Calculated properties

r2SCAN run on Sc3RuPd2Ge3 (space group Amm2) finished: average QTAIM atomic volume of Sc = 10.9 Å³, average QTAIM atomic volume of Ru = 20.1 Å³, average QTAIM atomic volume of Pd = 20.1 Å³, average QTAIM atomic volume of Ge = 19.5 Å³
r2SCAN+rVV10 run on TiTeSe (space group P21/m) finished: Vzz(Se) = 3.64 ×10²¹ V/m², selenium electric field gradient (EFG) asymmetry parameter = 0.79
r2SCAN run on NbNiRhIn (space group F-43m) finished: real permittivity ε′ at 633 nm = 5.8, ε2 at 633 nm = 23
r2SCAN shifted to the HSE06 gap run on Rb3OsBr2F6 (space group P-3m1) finished: refractive index at 589 nm (E ⊥ c) = 1.64, refractive index for 589 nm light polarised parallel to the c-axis = 1.63